Simulation summary

[r²SCAN+rVV10] monoclinic C₄H₂KN₃O (space group P2₁/c, #14): electron effective mass along a = 4.8 m0, effective electron mass in the b direction = 7.8 m0
[r²SCAN+rVV10] monoclinic TlRuO₄Cl (space group C2/m, #12): electron effective mass at 27° from [101] = 3.4 m0, electron effective mass at 2° from [10−1] = 4.2 m0, effective electron mass in the b direction = 6.2 m0
[r2SCAN meta-GGA] orthorhombic strontium gallium nitride Sr₃GaN₃ (space group Pnma, #62): effective electron mass in the b direction = 0.18 m0, c-axis electron effective mass = 0.36 m0, electron effective mass along a = 0.42 m0
[r²SCAN+rVV10] C12H10N6 (space group P-1): electron effective mass at 24° from [01−1] = 0.90 m0, electron effective mass at 12° from [1−1−1] = 3.6 m0
[r²SCAN+rVV10] monoclinic Ba₂GaSiP (space group P2₁/m, #11): effective electron mass in the b direction = 0.29 m0, electron effective mass at 10° from [101] = 0.41 m0, electron effective mass at 4° from [10−1] = 1.6 m0
[r2SCAN meta-GGA] monoclinic CaYO₂Cl (space group C2/m, #12): electron effective mass at 9° from [10−1] = 0.42 m0, effective electron mass in the b direction = 0.48 m0, electron effective mass at 21° from the normal to the ab plane = 0.52 m0
[r2SCAN meta-GGA] tetragonal CaSiP₂ (space group P4₁2₁2, #92): electron mass m* in the basal (ab) plane = 0.33 m0, c-axis electron effective mass = 0.69 m0
[r²SCAN+rVV10] monoclinic MgTeCl₆ (space group C2/m, #12): effective mass of electrons in the [101] direction = 0.40 m0, effective mass of electrons in the [10−1] direction = 2.3 m0, effective electron mass in the b direction = 6.8 m0
[r2SCAN meta-GGA] orthorhombic AgMoO₂(AsO₄) (space group P2₁2₁2₁, #19): electron effective mass along a = 1.2 m0, c-axis electron effective mass = 2.7 m0, effective electron mass in the b direction = 4.1 m0
[r2SCAN meta-GGA] tetragonal zirconium orthogermanate (space group I4₁/a, #88): electron mass m* in the basal (ab) plane = 0.91 m0, c-axis electron effective mass = 3.7 m0
[r²SCAN+U] monoclinic potassium titanium fluoride KTi₂F₇ (space group P2/m, #10): effective electron mass in the b direction = 2.6 m0, effective electron mass at 13° to the c direction = 8.2 m0, electron eff. mass (13° off the (100) normal) = 15 m0
[r²SCAN+rVV10] C11H13N3O3 (space group P21): electron effective mass along a = 5.2 m0, effective electron mass in the b direction = 26 m0
[r²SCAN+U] orthorhombic manganese iron fluoride MnFeF₄ (space group Pnc2, #30): electron effective mass along a = 0.51 m0, effective electron mass in the b direction = 0.54 m0, c-axis electron effective mass = 0.55 m0
[r²SCAN+rVV10] tetragonal tin ditelluride (space group I-42d, #122): electron mass m* in the basal (ab) plane = 0.36 m0, c-axis electron effective mass = 0.56 m0
[r2SCAN meta-GGA] monoclinic barium palladium aluminum oxide Ba₃PdAl₁₀O₂₀ (space group C2/m, #12): conduction-band effective mass at 3° from the a axis = 49 m0
[r²SCAN+rVV10] Rb2In2As2O (space group C2/m): effective electron mass in the b direction = 0.16 m0, electron eff. mass (10° off the (100) normal) = 0.17 m0, effective electron mass at 10° to the c direction = 0.21 m0
[r²SCAN+rVV10] monoclinic C₁₉H₁₅NOS₂ (space group P2₁, #4): effective electron mass in the b direction = 3.2 m0, electron effective mass at 18° from [101] = 3.6 m0, electron effective mass at 3° from [10−1] = 10 m0
[r2SCAN meta-GGA] MgHfNi2Bi2 (space group I-42d): electron mass m* in the basal (ab) plane = 0.51 m0, c-axis electron effective mass = 1.3 m0
[r²SCAN+U] Zn2Co3O8 (space group P-1): electron effective mass at 16° from [10−1] = 4.7 m0, m_e* at 16° from the (010) plane normal = 14 m0, electron effective mass at 8° from [101] = 21 m0
[r2SCAN meta-GGA] Cs2KRuO4 (space group I-4): electron mass m* in the basal (ab) plane = 20 m0, c-axis electron effective mass = 18 m0
[r2SCAN meta-GGA] kröhnkite-type Na₂Cd(SeO₄)₂·2H₂O: effective electron mass at 2° to the c direction = 0.45 m0, effective electron mass in the b direction = 0.51 m0, electron eff. mass (2° off the (100) normal) = 0.54 m0
[r²SCAN+rVV10] monoclinic potassium scandium uranium selenide K₂Sc₂USe₆ (space group C2/m, #12): electron effective mass along a = 9.4 m0, effective electron mass in the b direction = 11 m0
[r²SCAN+U] trigonal lithium tin vanadium chloride LiSnVCl₆ (space group P-31c, #163): electron mass m* in the basal (ab) plane = 22 m0
[r2SCAN meta-GGA] MgAl2GeN4 (space group I-42m): electron mass m* in the basal (ab) plane = 0.29 m0, c-axis electron effective mass = 0.52 m0